Computed values

Crystal  Space group  Case  Method  Average κ_L at room temperature [W/(m K)]  Lattice thermal conductivity perpendicular to the c axis at room temperature [W/(m K)]  κ_L along the c axis at room temperature [W/(m K)]  Average κ_L at room temperature (isotopically pure) [W/(m K)]
AlInS₃  R3c, no. 161  under uniaxial strain of -3% in the [0001] direction  PET-OMat-S (machine-learned potential)  3.188  2.845  3.874  3.193